Relaxed structures from a DFT study of an O vacancy near the interface of Al2SiO5 on GaN(0001)

They can include metastable forms and reference structures, such as a clean host or a free molecule. Learned potentials proposed many of the starting structures, and made any amorphous part.

A periodic cell (Al60Ga150H8N150O151Si30, charge +1, net moment 1 μB), relaxed in HSE06:
549
Lattice="11.037 11.47 0 -11.92 11.47 0 0.5053 -0.5656 23.5528" pbc="T T T"
N 0.996 10.139 0.041
N -8.339 12.402 0.046
N 3.15 12.402 0.039
N 0.466 1.673 0.079
N 2.697 3.969 0.102
N -3.407 5.556 0.078
N -1.201 7.846 0.063
N -4.253 8.619 0.051
N 7.255 8.615 0.081
N -10.483 10.143 0.06
N -2.103 10.875 0.068
N 9.387 10.877 0.107
N 0.027 13.135 0.055
N 2.255 15.442 0.088
N -3.839 17.027 0.087
N -1.626 19.318 0.084
Ga 3.651 7.542 0.527
Ga -3.469 12.201 0.474
Ga 8.024 12.194 0.534
Ga -6.539 12.967 0.496
Ga 4.943 12.974 0.509
Ga -4.349 15.207 0.539
Ga 3.185 19.016 0.526
Ga 1.423 5.307 0.634
Ga -1.61 6.016 0.62
Ga -4.79 6.833 0.621
Ga 0.582 8.336 0.647
Ga -5.642 9.846 0.556
Ga 5.853 9.832 0.578
Ga -8.664 10.565 0.604
Ga 2.823 10.556 0.587
Ga -1.24 14.473 0.633
Ga 7.13 15.209 0.559
Ga -7.404 15.986 0.58
Ga 4.066 15.993 0.579
Ga 0.982 16.779 0.633
Ga -2.044 17.481 0.627
Ga -5.219 18.301 0.634
Ga -0.79 3.008 0.672
Ga -2.544 9.085 0.717
Ga -11.806 11.388 0.736
Ga -0.333 11.381 0.71
Ga -9.677 13.671 0.703
Ga 1.801 13.668 0.687
Ga 0.154 19.805 0.67
Ga -2.969 20.555 0.75
N -3.881 3.743 2.526
N -7.865 7.565 2.531
N 3.617 7.564 2.533
N -5.635 9.884 2.526
N 5.849 9.884 2.545
N -3.452 12.161 2.466
N 8.032 12.161 2.509
N -6.524 12.916 2.481
N 4.957 12.922 2.49
N -4.32 15.211 2.513
N -0.791 2.984 2.614
N 1.425 5.3 2.588
N -1.657 6.043 2.578
N -4.758 6.812 2.58
N 0.561 8.335 2.585
N -2.533 9.103 2.636
N -8.723 10.621 2.567
N 2.759 10.621 2.556
N -0.347 11.38 2.63
N -9.63 13.666 2.629
N 1.85 13.666 2.614
N -1.233 14.45 2.585
N -7.408 15.968 2.557
N 4.069 15.97 2.553
N 0.986 16.767 2.586
N -2.092 17.511 2.582
N -5.194 18.283 2.594
N 0.122 19.805 2.603
N -11.824 11.383 2.654
N -2.967 20.573 2.664
Ga -2.571 2.473 3.19
Ga 2.752 4.003 3.193
Ga -0.337 4.774 3.22
Ga -3.436 5.529 3.185
Ga -6.536 6.292 3.166
Ga 4.946 6.291 3.167
Ga 1.886 7.069 3.23
Ga -1.204 7.821 3.228
Ga -4.325 8.596 3.197
Ga 7.158 8.595 3.215
Ga -7.4 9.34 3.175
Ga 4.079 9.342 3.177
Ga -10.475 10.116 3.245
Ga 1.005 10.117 3.229
Ga -2.13 10.902 3.215
Ga 9.353 10.9 3.244
Ga -5.204 11.659 3.161
Ga 6.271 11.66 3.182
Ga -8.274 12.398 3.199
Ga 3.202 12.396 3.196
Ga 0.086 13.172 3.242
Ga -3.01 13.937 3.166
Ga -6.084 14.699 3.158
Ga 5.39 14.703 3.171
Ga 2.309 15.469 3.194
Ga -0.776 16.235 3.214
Ga -3.873 16.995 3.183
Ga 1.444 18.533 3.236
Ga -1.643 19.285 3.245
Ga 0.528 1.704 3.262
N -2.558 2.466 5.149
N -3.432 5.525 5.146
N -6.534 6.289 5.13
N 4.947 6.291 5.132
N -7.407 9.347 5.144
N 4.073 9.353 5.146
N -5.197 11.649 5.128
N 6.278 11.654 5.146
N -2.995 13.929 5.129
N -6.084 14.697 5.123
N 5.392 14.702 5.134
N -3.869 16.992 5.145
N 0.534 1.696 5.21
N 2.742 3.991 5.155
N -0.338 4.762 5.171
N 1.87 7.065 5.18
N -1.209 7.829 5.178
N -4.321 8.592 5.155
N 7.157 8.595 5.171
N -10.494 10.118 5.196
N 0.99 10.122 5.183
N -2.113 10.892 5.167
N 9.363 10.891 5.191
N -8.287 12.401 5.163
N 3.191 12.402 5.16
N 0.098 13.165 5.193
N 2.303 15.46 5.158
N -0.776 16.228 5.165
N 1.426 18.531 5.184
N -1.652 19.297 5.192
Ga 0.093 -0.091 5.835
Ga 2.31 2.212 5.802
Ga -0.795 2.98 5.793
Ga -3.883 3.741 5.776
Ga 4.512 4.51 5.759
Ga 1.431 5.275 5.789
Ga -1.665 6.041 5.779
Ga -4.774 6.798 5.761
Ga 6.709 6.798 5.763
Ga -7.837 7.563 5.793
Ga 3.646 7.57 5.791
Ga 0.557 8.345 5.822
Ga -2.551 9.1 5.785
Ga 8.925 9.097 5.806
Ga -5.649 9.865 5.778
Ga 5.828 9.868 5.794
Ga -8.724 10.614 5.81
Ga 2.757 10.619 5.818
Ga -0.344 11.38 5.822
Ga -3.438 12.157 5.79
Ga 8.038 12.161 5.804
Ga -6.52 12.921 5.771
Ga 4.949 12.926 5.784
Ga 1.871 13.679 5.807
Ga -1.232 14.445 5.782
Ga -4.319 15.205 5.759
Ga 4.068 15.982 5.774
Ga 0.99 16.74 5.796
Ga -2.102 17.505 5.782
Ga 0.113 19.806 5.832
N -3.881 3.737 7.736
N 4.503 4.506 7.716
N 1.43 5.275 7.741
N -1.657 6.041 7.73
N -4.781 6.79 7.715
N 6.704 6.792 7.716
N -7.841 7.554 7.743
N 3.647 7.565 7.742
N -2.545 9.092 7.742
N -5.656 9.861 7.737
N -3.429 12.15 7.75
N -6.527 12.92 7.728
N 4.94 12.932 7.737
N -1.224 14.443 7.738
N -4.316 15.199 7.717
N 4.059 15.983 7.734
N 0.99 16.744 7.749
N -2.091 17.508 7.731
N 0.081 -0.099 7.807
N 2.299 2.204 7.778
N -0.791 2.976 7.752
N 0.568 8.359 7.781
N 8.927 9.091 7.766
N 5.823 9.871 7.755
N -8.739 10.608 7.779
N 2.749 10.615 7.791
N -0.351 11.373 7.794
N 8.05 12.159 7.759
N 1.865 13.673 7.782
N 0.119 19.818 7.79
Ga -3.437 5.539 8.32
Ga -4.322 8.57 8.337
Ga -5.202 11.644 8.349
Ga -6.095 14.715 8.341
Ga -3.871 17 8.305
Ga 0.517 1.694 8.384
Ga -2.554 2.473 8.384
Ga 2.751 4.007 8.371
Ga -0.333 4.763 8.35
Ga -6.537 6.283 8.406
Ga 4.945 6.277 8.385
Ga 1.891 7.059 8.377
Ga -1.201 7.826 8.363
Ga 7.146 8.574 8.359
Ga -7.415 9.318 8.406
Ga 4.068 9.327 8.433
Ga -2.126 10.863 8.413
Ga 9.338 10.866 8.43
Ga 6.271 11.667 8.358
Ga -8.281 12.389 8.37
Ga 3.2 12.393 8.413
Ga 0.085 13.165 8.387
Ga -2.983 13.939 8.366
Ga 5.376 14.718 8.365
Ga 2.307 15.473 8.39
Ga -0.771 16.226 8.356
Ga 1.443 18.524 8.399
Ga -1.651 19.291 8.382
Ga -10.498 10.125 8.459
Ga 0.994 10.137 8.47
N -3.851 17.005 10.235
N 2.737 4.001 10.347
N -0.323 4.756 10.309
N -3.421 5.558 10.26
N 4.938 6.245 10.344
N 1.9 7.048 10.311
N -1.161 7.814 10.311
N -4.33 8.557 10.267
N 7.126 8.554 10.297
N -5.208 11.652 10.306
N 6.271 11.7 10.289
N -8.28 12.383 10.338
N -2.969 13.949 10.335
N -6.103 14.722 10.291
N 5.368 14.738 10.316
N -0.759 16.22 10.311
N 1.446 18.523 10.341
N -1.62 19.28 10.334
N 0.497 1.687 10.369
N -2.543 2.49 10.358
N -6.545 6.267 10.376
N -7.422 9.29 10.36
N 4.068 9.293 10.398
N -2.164 10.854 10.398
N 9.299 10.856 10.421
N 3.202 12.387 10.389
N 0.068 13.159 10.357
N 2.293 15.475 10.364
N -10.515 10.156 10.484
N 0.986 10.169 10.498
Ga 2.296 2.199 10.834
Ga -4.322 15.25 10.845
Ga -3.893 3.802 10.864
Ga 1.428 5.299 10.934
Ga -1.656 6.046 10.853
Ga -4.772 6.796 10.919
Ga 6.712 6.762 10.889
Ga 0.599 8.319 10.945
Ga -5.641 9.84 10.87
Ga 5.843 9.879 10.904
Ga -3.469 12.18 10.947
Ga -6.514 12.928 10.882
Ga 1.85 13.674 10.89
Ga -2.099 17.498 10.86
Ga -0.789 3.009 10.955
Ga 4.502 4.496 11.017
Ga -2.574 9.014 10.982
Ga 8.884 9.01 11.007
Ga -8.679 10.595 11.036
Ga -0.429 11.404 11.035
Ga 11.038 11.391 11.025
Ga 7.996 12.182 10.995
Ga 4.963 12.943 10.95
Ga -1.214 14.469 10.971
Ga 4.051 15.981 11.034
Ga 0.982 16.766 10.962
Ga 0.136 19.782 10.98
Ga -7.849 7.523 11.129
Ga 3.643 7.503 11.102
Ga 2.823 10.597 11.129
H -2.526 8.652 12.47
H 8.903 8.681 12.502
O 6.079 10.354 12.607
O 2.274 2.03 12.71
O -3.936 3.866 12.719
O -1.71 5.686 12.709
O -4.667 6.509 12.738
O -5.543 9.807 12.666
O -4.353 15.256 12.692
O -2.149 17.117 12.704
O -5.114 17.819 12.672
O 1.165 5.455 12.832
O 1.058 8.175 12.754
O -8.229 10.536 12.819
O -3.634 12.494 12.836
O -6.445 13.198 12.756
O 5.033 13.31 12.821
O 1.804 13.571 12.759
O 0.538 19.666 12.813
O -0.378 0.365 12.924
O -0.364 3.156 12.889
O 4.184 4.079 12.887
O 3.581 7.011 12.874
O 3.34 10.52 12.902
O -0.846 11.861 12.887
O 7.962 12.576 12.894
O -0.807 14.62 12.88
O 3.73 15.666 12.909
O 0.717 16.945 12.863
O 3.096 18.595 12.926
Al 0.642 1.775 13.411
Al -4.825 13.714 13.428
Al 6.689 13.753 13.432
Al -0.351 4.846 13.467
Al -3.321 5.482 13.51
Al 0.182 13.244 13.515
Al -7.996 13.672 13.509
Al -0.793 16.291 13.487
Al -3.752 16.864 13.501
Al 3.436 13.738 13.612
Al 2.135 6.661 13.755
Al 1.655 18.167 13.796
Al 9.102 11.628 13.927
Al -2.403 11.674 13.87
O -3.338 10.104 14.015
Si -4.989 10.073 14.098
Si 6.449 10.062 14.107
O 8.14 10.123 14.108
Si 0.597 8.824 14.168
Si 0.039 20.289 14.23
Al 6.297 6.975 14.277
O -0.953 8.949 14.321
Si -8.649 10.745 14.321
Si 4.19 4.702 14.424
Al -5.133 7.131 14.382
O 1.377 10.202 14.444
Si 2.895 10.837 14.403
Si 3.823 16.285 14.432
O -1.514 20.339 14.371
O -10.211 10.239 14.454
O -3.36 7.121 14.646
O 5.958 8.613 14.581
O -3.839 18.449 14.611
O -8.442 12.331 14.674
O 3.016 12.411 14.687
O 5.482 5.524 14.82
Al -2.556 8.668 14.835
O -2.776 4.54 14.889
O -5.958 5.683 14.864
Al 8.778 8.579 14.863
O -3.197 15.886 14.863
O -5.487 8.755 15.047
O 1 1.629 15.104
O 2.879 5.471 15.062
O 1.123 7.516 15.066
O -5.524 11.191 15.107
O 6.791 13.794 15.114
O -5.044 13.906 15.084
O -8.081 14.642 15.071
O 3.674 14.766 15.126
O 2.482 16.999 15.082
O 0.61 19.015 15.142
O 6.019 11.152 15.181
O 0.308 13.113 15.187
O -0.285 5.195 15.25
O -0.749 16.656 15.266
O -2.287 12.272 15.438
O -7.941 10.014 15.645
O 9.636 12.108 15.566
Al 2.616 2.005 15.944
O 3.562 10.299 15.858
Si -1.718 4.717 16.014
Si -2.188 16.178 16.01
Al 0.44 0.391 16.263
O -2.633 9.305 16.398
Al -6.12 10.133 16.37
Al 0.144 6.689 16.453
O 8.606 9.113 16.465
Al -0.394 18.139 16.517
Al 0.628 12.248 16.583
Si 6.223 13.872 16.573
Si -5.358 13.971 16.624
O -0.505 21.669 16.632
O -1.39 3.27 16.745
Al 5.166 11.075 16.674
Al 3.161 13.847 16.716
O 1.7 3.352 16.827
O 4.848 12.978 16.803
O -1.834 14.795 16.836
Al 2.732 4.887 16.921
O 0.779 10.534 16.88
O 1.348 14.918 16.912
Al 2.347 16.471 16.934
O -2.248 17.543 16.921
O -1.75 6.043 16.973
O -9.632 12.015 16.988
Al -2.47 12.863 16.996
Al 9.007 12.785 17.09
Al -8.699 10.544 17.232
O 6.161 15.323 17.213
O 2.244 12.422 17.32
O -5.322 15.433 17.271
O 1.526 6.105 17.406
O -0.256 8.087 17.403
Al 2.666 10.613 17.422
O 1.04 17.566 17.39
O 7.291 13 17.523
O -4.185 13.111 17.511
Al 0.19 3.083 17.644
Al -0.201 14.671 17.649
O 3.99 6.864 17.713
O -4.831 9.863 17.699
O 3.563 15.341 17.727
O 3.442 18.13 17.673
O -0.249 1.298 17.832
O -4.761 6.751 17.773
O 6.757 6.867 17.772
Si -3.185 9.625 17.824
O 6.535 10.117 17.785
O -0.716 19.341 17.763
O 3.906 4.103 17.875
Si 8.133 9.65 17.862
O -7.088 10.652 17.887
O -0.626 12.829 17.859
Si -0.195 20.819 17.939
O -9.526 9.113 17.95
Si 0.413 9.381 17.981
Al -3.026 6.65 18.247
O 2.037 9.035 18.225
O 4.225 10.804 18.238
O 8.915 11.139 18.244
O -2.573 11.166 18.255
Al -3.457 18.217 18.255
Al 1.895 18.807 18.374
Si -6.174 6.894 18.535
Al 2.454 7.284 18.451
Si 5.373 6.983 18.576
Al 5.109 15.542 18.587
Al -6.459 15.596 18.598
O -2.892 8.353 18.771
O 8.486 8.45 18.889
O -0.17 4.03 19.032
O -0.602 15.543 19.089
Al -5.955 10.067 19.155
O -0.257 10.164 19.186
Al -1.169 11.603 19.242
O -0.576 21.687 19.218
O -2.302 2.487 19.342
O -2.637 5.236 19.278
O -6.489 8.324 19.256
Al 5.468 10.112 19.273
Al 10.311 11.568 19.266
O -3.041 16.795 19.277
O 5.079 8.361 19.439
Al -4.43 13.215 19.353
Al 7.097 13.194 19.408
O -2.786 14.02 19.469
O 4.897 17.043 19.544
Si -1.686 4.014 19.616
O 5.448 5.65 19.581
O -5.756 14.313 19.648
O 5.759 14.286 19.637
Si -2.134 15.553 19.64
O -4.875 11.525 19.863
O 6.673 11.55 20.002
O 1.632 18.476 20.003
O 2.068 6.929 20.062
O -0.793 0.878 20.908
O -1.226 12.371 20.881
O -6.164 10.053 21.037
O -1.313 3.73 21.234
O 5.334 10.092 21.151
O 1.412 2.58 21.331
O -2.12 7.348 21.317
O -3.49 9.87 21.293
O -10.162 11.117 21.339
O 1.291 11.077 21.298
O -4.292 13.363 21.319
O 7.253 13.49 21.328
O 0.988 14.042 21.323
O -1.756 15.278 21.263
O 1.884 16.21 21.293
O -2.513 18.761 21.335
O 2.314 4.74 21.357
O 0.172 5.98 21.436
O -5.151 7.511 21.35
O 6.392 7.494 21.417
O -8.571 9.049 21.364
O 2.933 9.014 21.378
O 8.043 9.858 21.382
Si -4.762 10.834 21.441
O -7.323 14.071 21.436
O 4.175 14.106 21.416
Al -5.842 5.89 21.517
Al 5.712 5.871 21.497
Si 2.48 6.365 21.502
O 4.092 6.679 21.514
Al 4.647 8.445 21.497
Al -6.889 8.458 21.521
O 0.244 8.619 21.459
Si 6.763 10.807 21.527
Al -2.496 13.608 21.493
Si -5.694 14.391 21.5
Si 5.803 14.427 21.517
O -5.205 15.923 21.52
O 6.235 15.972 21.496
O -0.099 17.526 21.484
Si 1.937 17.849 21.461
O 3.582 18.17 21.491
O -0.218 20.14 21.481
Al -2.022 2.105 21.582
Al 0.463 4.237 21.628
Al 0.038 15.706 21.605
Al 7.958 8.141 21.735
Al -3.58 8.162 21.712
Al 0.398 12.458 21.749
Al 0.833 1.001 21.775
Al 3.046 3.213 21.806
Si -9.964 9.607 21.839
Si 1.523 9.573 21.817
Al 2.615 14.695 21.794
Si -0.628 7.302 21.852
Si -1.03 18.797 21.884
H -2.945 5.003 22.612
H -1.583 10.227 22.605
H 9.893 10.234 22.643
H -7.892 11.84 22.581
H 3.614 11.836 22.573
H -3.373 16.481 22.621
N -4.757 11.13 23.232
N 6.754 11.145 23.288
N 2.317 6.531 23.363
N -2.46 13.408 23.401
N -5.602 14.155 23.416
N 5.879 14.168 23.415
N 1.872 18.001 23.37
N -2.008 1.93 23.461
N 0.207 4.175 23.544
N -6.013 5.726 23.531
N 5.486 5.713 23.542
N 4.641 8.744 23.5
N -6.858 8.753 23.492
N -0.227 15.649 23.526
